First-principles data

According to hybrid DFT (HSE06), Ir replacing Al (Ir_Al) in aluminum antimonide (AlSb) has a shortest Ir–Sb separation, defect charge 0 of 2.55 Å, a displacement of Ir from the lattice site in charge state 0 of 0.25 Å, a shortest Ir–Sb separation, defect charge -1 of 2.56 Å, a displacement of Ir from the lattice site in charge state -1 of 0.22 Å, a shortest Ir–Sb separation, defect charge -2 of 2.55 Å and a displacement of Ir from the lattice site in charge state -2 of 0.23 Å.